Task: estimate the r2SCAN+D3(BJ)-ATM result for the (0 0 1) facet of Mg2PdSn2 in I4_1/amd (19.6 Å film).
Answer: specific surface energy 0.90 J/m^2

Q: What does r2SCAN give for the (100) surface of tetragonal CsAuBr3 perovskite in I4/mmm (11.5 Å film)?
A: The specific surface energy is 0.14 J/m^2.

Task: estimate the r2SCAN result for the (1 1 1) facet of L12 TmAl3 (4.8 Å film) (remark: doubtful).
Answer: specific surface energy 1.25 J/m^2

Q: What does HSE06 give for the (1 1 0) facet of Ta4W5Mo in P4/mmm (6.8 Å film) (remark: doubtful: it includes the strain energy of another functional's geometry)?
A: The specific surface energy is 3.44 J/m^2.

Task: estimate the HSE06 result for the (1 1 0) facet of Sr2SbBr in I4_1/amd (9.2 Å film).
Answer: specific surface energy 0.60 J/m^2

Task: estimate the MACE-MPA-0 (machine-learned potential) result for the (1 1 0) facet of DyHg in Pm-3m (7.8 Å film).
Answer: specific surface energy 0.79 J/m^2

Q: What does HSE06 give for the (1 0 0) facet of stannite CuZn2InS4 in I-42m (13.6 Å film) (remark: doubtful: it includes the strain energy of another functional's geometry)?
A: The specific surface energy is 0.97 J/m^2.

Q: What does LDA give for the (1 0 0) facet of Rb2AgBiCl6 in I4/m (14.6 Å film) (remark: doubtful: it includes the strain energy of another functional's geometry)?
A: The specific surface energy is 0.29 J/m^2.

Task: estimate the WC result for the (1 0 0) facet of Li4CuNBr2 in Immm (3.6 Å film) (remark: doubtful: it includes the strain energy of another functional's geometry).
Answer: specific surface energy 0.77 J/m^2

Q: What does LDA give for the (1 0 0) facet of BaPd2Ag4 in I4/mmm (3.5 Å film) (remark: doubtful: it includes the strain energy of another functional's geometry)?
A: The specific surface energy is 1.47 J/m^2.

Task: estimate the HSE06 result for the (0 1 0) facet of BeHgS2 in Pmn2_1 (15.3 Å film).
Answer: specific surface energy 0.28 J/m^2

Q: What does HSEsol give for the (1 0 0) facet of KNaEuNbO5 in P4/nmm (11.3 Å film) (remark: doubtful: it includes the strain energy of another functional's geometry)?
A: The specific surface energy is 0.79 J/m^2.

Q: What does PET-OMat-S (machine-learned potential) give for the (10-10) facet of Ag2Cr2TiSe6 in P-31m (5.4 Å film)?
A: The specific surface energy is 0.50 J/m^2.

Q: What does optB86b-vdW give for the (1 0 0) facet of YAu2Ga2 in I4/mmm (7.9 Å film) (remark: doubtful: it includes the strain energy of another functional's geometry)?
A: The specific surface energy is 1.24 J/m^2.

Task: estimate the PBEsol result for the (0 1 0) facet of Ge2Si2C in Cm (3.6 Å film).
Answer: specific surface energy 0.97 J/m^2

Q: What does PBEsol give for the (0 0 1) facet of TiTaGe in I4/mmm (14.1 Å film)?
A: The specific surface energy is 1.59 J/m^2.

Task: estimate the r2SCAN+SOC result for the (1 0 1) facet of Mg3IrAu2 in P4/mmm (15.0 Å film) (remark: doubtful: it includes the strain energy of another functional's geometry).
Answer: specific surface energy 1.50 J/m^2

Task: estimate the r2SCAN result for the (0 1 0) facet of CuSbSe in Pnma (4.1 Å film).
Answer: specific surface energy 0.37 J/m^2

Task: estimate the PBEsol result for the (100) surface of SrScAs in P4/nmm (10.6 Å film).
Answer: specific surface energy 0.87 J/m^2

Task: estimate the PET-MAD-S 1.6 (machine-learned potential) result for the (0 0 1) facet of WPd12 in Im-3 (11.0 Å film).
Answer: specific surface energy 1.94 J/m^2

Task: estimate the EAM (force field) result for the (1 0 1) facet of Ti3Mo2Co in P4/mmm (11.6 Å film).
Answer: specific surface energy 1.97 J/m^2

Q: What does r2SCAN give for the (0 0 1) facet of CuSbS2 in C2/c (8.0 Å film)?
A: The specific surface energy is 0.03 J/m^2.

Task: estimate the HSE06 result for the (10-10) facet of CaCu2Al in P6_3/mmc (10.9 Å film) (remark: doubtful: it includes the strain energy of another functional's geometry).
Answer: specific surface energy 1.31 J/m^2

Task: estimate the LDA result for the (11-20) surface of HgZnO2 in R-3m (4.8 Å film) (remark: doubtful: it includes the strain energy of another functional's geometry).
Answer: specific surface energy 0.70 J/m^2